First-principles data

compound & symmetry & case & functional & result \\
\hline
trigonal TiMoAlN & P-3m1 & N-site Cl (next to 6 Mo), substituted fraction x = 1/8 & HSE & density of states within about 0.4 eV of the Fermi level 0.358 states/eV per atom \\
tetragonal Zr$_{4}$CuSe$_{4}$S$_{4}$ & I-4m2 & S-site O, substituted fraction x = 1/8 & SG4 & density of states within about 0.4 eV of the Fermi level 0.316 states/eV per atom \\
GaAl3N2P2 & P3m1 & (11-20) surface, 5.2 Å film & HISS & electron affinity 3.55 eV \\
orthorhombic DySBr & Pmmn & sheet, layer count 2 & r²SCAN+D3(BJ) & largest spin moment on one atom 4.933 μB \\
BaTiPt & P4/nmm & (101) surface, 11.6 Å film & HSE & density of states within about 0.2 eV of the Fermi level 0.864 states/eV per atom \\
Mg10SeSTe8 & C222, no. 21 & - & GGA-PBEsol & hole mass (harmonic mean over directions) 0.454 m_e; energy of mixing from Mg5STe4 and Mg5SeTe4 in the I-4m2 structure -0.079 meV/atom \\
β-InSe & - & In-site Au, substituted fraction x = 1/16 & r²SCAN+D3(BJ) & lattice constant a 4.055 Å; lattice constant c 16.60 Å; mean distance from the doped site to its 4 nearest neighbours 2.571 Å; change in volume per atom -0.902 % \\
orthorhombic Hg$_{3}$SSe$_{2}$ & Cmc2$_{1}$ & - & GGA-PBEsol & shear modulus (Hill average) 14.35 GPa; Young's modulus (Hill average) 39.54 GPa; Poisson's ratio (Hill average) 0.378; longitudinal speed of sound in a polycrystal 3.033 km/s; transverse speed of sound in a polycrystal 1.345 km/s; elastic Debye temperature 149.5 K \\